DFT results

ordered Sn0.5Ge0.25Si0.25O2 (space group Pm, monoclinic), +1.5% (001) biaxial strain by rigid-ion Morse (force field) → E_strain 5.246 meV/atom, mean biaxial stress (tension positive) 5.312 GPa
ordered GaSe0.75S0.25 (space group P3m1, trigonal), +2.4% [11-20]/[0001] shear strain by CHGNet 0.3.0+D3(BJ) (machine-learned potential) → E_strain 0.143 meV/atom, shearing stress (τ) 0.088 GPa
MoW2 (space group P-3m1, trigonal), -1.5% (0001) biaxial strain by PBEsol (remark: doubtful) → E_strain 12.51 meV/atom
kochkarite (Bi4PbTe7), +2.4% uniaxial strain parallel to [11-20] by PET-OMAD-S+D3(BJ) (machine-learned potential) → E_strain 1.403 meV/atom, uniaxial stress (tension positive) 0.617 GPa
ordered GeS0.5Te0.5 (space group Cm, monoclinic), +2.4% uniaxial strain parallel to [100] by PBEsol → E_strain 1.707 meV/atom, uniaxial stress (tension positive) 1.036 GPa
ordered Ba0.5Ca0.5Hf0.5Zr0.5O3 (space group I-4, tetragonal), -0.5% (100) biaxial strain by r2SCAN → E_strain 0.798 meV/atom, mean biaxial stress (tension positive) -1.764 GPa
Ni9FeMn2 (space group Cmmm, orthorhombic), +1% (001) biaxial strain by MEAM (force field) → E_strain 1.481 meV/atom, mean biaxial stress (tension positive) 2.085 GPa
HgCd2S2Se (space group P3m1, trigonal), -0.8% (0001) biaxial strain by PET-OMAD-S (machine-learned potential) → E_strain 0.982 meV/atom, mean biaxial stress (tension positive) -0.738 GPa
NbHf5C6 (space group C2/m, monoclinic), +2% (001) biaxial strain by MACE-MPA-0 (machine-learned potential) → E_strain 18.18 meV/atom, mean biaxial stress (tension positive) 11.38 GPa
ordered Hf0.5Zr0.5N (space group P-6m2, hexagonal), -1.6% uniaxial strain parallel to [1-100] by PET-OMat-S (machine-learned potential) → E_strain 3.904 meV/atom, uniaxial stress (tension positive) -6.482 GPa
Ga2CO (space group P3m1, trigonal), -1.5% uniaxial deformation along [11-20], cell otherwise fixed by PET-OMat-S (machine-learned potential) → E_strain 2.267 meV/atom, uniaxial stress (tension positive) -3.919 GPa
W2O3S3 (space group Cmm2, orthorhombic), -1% uniaxial strain parallel to [010] by PBE+D3(BJ) → E_strain 0.189 meV/atom, uniaxial stress (tension positive) -0.245 GPa
ZnSe, +3.6% (001) biaxial strain by Stillinger-Weber (force field) → E_strain 17.77 meV/atom, mean biaxial stress (tension positive) 3.516 GPa
LaKTe2 (space group R-3m, rhombohedral), -1% uniaxial strain parallel to [1-100] by MACE-MPA-0 (machine-learned potential) → E_strain 0.527 meV/atom, uniaxial stress (tension positive) -0.413 GPa
Pb3CdTe4 (space group Imma), -2.4% biaxial strain in the (100) plane, other dimensions held by r2SCAN → E_strain 16.38 meV/atom, mean biaxial stress (tension positive) -3.436 GPa
Si3Ge2Sn (space group Imm2), -1% biaxial strain in the (001) plane by PET-OMat-S (machine-learned potential) → E_strain 1.666 meV/atom, mean biaxial stress (tension positive) -1.147 GPa
GaBS2 (space group P-6m2, hexagonal), +1.2% (0001) biaxial strain by LDA → E_strain 2.928 meV/atom, mean biaxial stress (tension positive) 2.648 GPa
α-WB (space group I4_1/amd, tetragonal), -3% uniaxial deformation along [110], cell otherwise fixed by SevenNet-0 (machine-learned potential) → E_strain 11.08 meV/atom, uniaxial stress (tension positive) -11.71 GPa
ordered PbGe0.5Si2.5 (space group Cm, monoclinic), -1% uniaxial strain parallel to [010] by PET-OMAD-S (machine-learned potential) → E_strain 0.520 meV/atom, uniaxial stress (tension positive) -0.711 GPa
3C-SiC, (111) plane strained biaxially by +2%, remaining dimensions unchanged by CHGNet 0.3.0 (machine-learned potential) → E_strain 11.92 meV/atom, mean biaxial stress (tension positive) 8.784 GPa
SnSi5C6 (space group P3m1, trigonal), -2.4% (10-10) biaxial strain by MACE-MPA-0 (machine-learned potential) → E_strain 19.01 meV/atom, mean biaxial stress (tension positive) -11.55 GPa
ordered W0.5Mo0.5O3, ultrathin sheet, strained +2.4% along both in-plane axes by LDA+U → E_strain 18.92 meV/atom, average in-plane stress σ2D (+ tensile, − compressive) 7.343 N/m
TiSnS3Se (space group P3m1), -4.5% biaxial strain in the (0001) plane, other dimensions held by PBE+D3(BJ) → E_strain 51.69 meV/atom, mean biaxial stress (tension positive) -9.239 GPa
CsTlF3 (space group Fm-3m), -1.6% biaxial strain in the (110) plane by PBE → E_strain 1.702 meV/atom, mean biaxial stress (tension positive) -0.723 GPa
Ge9Si (space group R3m), +3% biaxial strain in the (10-10) plane by Tersoff (force field) → E_strain 20.96 meV/atom, mean biaxial stress (tension positive) 4.759 GPa
NbVO4 (space group I-4m2, tetragonal), -1% (001) biaxial strain by MACE-MPA-0 (machine-learned potential) → E_strain 2.018 meV/atom, mean biaxial stress (tension positive) -2.464 GPa
LiMoP2O8 (space group P21/c), -3% uniaxial strain along [100] by CHGNet 0.3.0 (machine-learned potential) → E_strain 2.325 meV/atom, uniaxial stress (tension positive) -1.529 GPa
SnCu2MgTe4 (space group I-4, tetragonal), -1.5% uniaxial strain parallel to [001] by PBEsol → E_strain 0.659 meV/atom, uniaxial stress (tension positive) -0.455 GPa
cubic TiSrO3 (space group Pm-3m, cubic), +0.8% (001) biaxial strain by SevenNet-l3i5 (machine-learned potential) → E_strain 1.607 meV/atom, mean biaxial stress (tension positive) 2.590 GPa
ordered NaTa0.5Nb0.5O3 (space group P4/mmm, tetragonal), -1.5% uniaxial strain parallel to [100] by PBEsol → E_strain 4.143 meV/atom, uniaxial stress (tension positive) -7.060 GPa
MnWCoNi (space group Fmmm), +1.5% biaxial strain in the (001) plane, other dimensions held by vdW-DF-cx (remark: doubtful: it includes the strain energy of another functional's geometry) → E_strain -12.87 meV/atom
tetragonal BaTiO3 (space group P4mm), -1% uniaxial strain along [001] by rigid-ion Morse (force field) (remark: doubtful) → E_strain 0.546 meV/atom, uniaxial stress (tension positive) -1.373 GPa